Simulation summary

Crystal & Symmetry & Functional & Remark & Result \\
\hline
Co4GeSi3 & Pmc21 & GFN1-xTB (tight binding) & doubtful: it relaxed to a cell whose proportions differ from the given one's by over 8% & shear modulus (Hill average) 59.10 GPa; Young's modulus (Hill average) 158.4 GPa \\
ordered Si$_{0.5}$Ge$_{0.5}$ & Imm2 & SevenNet-0 (machine-learned potential) & - & shear modulus (Hill average) 32.79 GPa; Young's modulus (Hill average) 85.03 GPa; Poisson's ratio (Hill average) 0.297; Vickers hardness (empirical estimate) 4.951 GPa; longitudinal speed of sound in a polycrystal 5.443 km/s; transverse speed of sound in a polycrystal 2.927 km/s \\